DFT results

Crystal; Case; Functional; Remark; Initial-state Ga 1s core-level binding energy shift relative to the Ga average in the defect-free film [eV]; Initial-state gallium 1s core-electron binding energy minus that of the same atom without the defect [eV]
am-InGaZnO4; "Ga atom (bonded to 4 O; 3.63 Å from the defect) at interstitial H (charge +1; as a hydroxyl; nearest metals Ga at 2.6 Å, In at 2.6 Å, Zn at 2.6 Å, Zn at 2.9 Å and Ga at 3.2 Å)"; DFT-r2SCAN; "not checked against measurements; a learned potential made the glass; includes a lasting rearrangement of the glass; without the cell's charged background, about 0.2 eV higher per unit of positive charge; with the core hole its sign may differ"; -0.56; -0.10